The reaction NH2* + aniline → NHPh* + NH3 (surface group's replacement) on amorphous Si3N4 with 4.3 NH2 and 4.3 NH per nm² (1.16 nm² cell) was studied in r²SCAN+rVV10 (remark: its edge-sharing tetrahedra may be unusually reactive; one patch of a glass that a learned potential made), where its d(Si–N) of the new bond in the product equals 1.72 Å.

Within r²SCAN+rVV10, the reaction NH2* + aniline → NHPh* + NH3 (surface group's replacement) on NH<sub>2</sub>-terminated α-cristobalite SiO<sub>2</sub>(101) (4.9 groups per nm²) (1.63 nm² cell) (remark: the surface is metastable, as it has a lower form) is found to have a d(Si–N) of the new bond in the product of 1.71 Å.